GaSb (space group F-43m), in shear on (111) along [11-2], other stresses relaxed; DFT (r2SCAN); ε⊥ (normal to the slip plane) at shear strain γ = 21%: 0.2 %; ε⊥ (normal to the slip plane) at shear strain γ = 24.5%: 0.0 %; ε⊥ (normal to the slip plane) at shear strain γ = 28%: -0.2 %; ε⊥ (normal to the slip plane) at shear strain γ = 31.5%: -0.5 %; ε⊥ (normal to the slip plane) at shear strain γ = 35%: -0.9 %